{"formula": "CuAl₂Se₄", "sg": "P-42m", "xc": "DFT (r2SCAN)", "450 nm reflectance [%]": 16, "550 nm reflectance [%]": 11, "633 nm reflectance [%]": 11, "650 nm reflectance [%]": 11}
{"formula": "NiMn2Cl6", "sg": "C2/m", "xc": "r2SCAN+U+rVV10", "main component V_zz of the EFG tensor at Ni [×10²¹ V/m²]": -0.92, "η_Q(Ni)": 0.06, "magnitude of C_Q(Ni) [MHz]": 3.60, "highest Ni NQR frequency [MHz]": 1.80, "main component V_zz of the EFG tensor at Mn [×10²¹ V/m²]": 0.90, "η_Q(Mn)": 0.39}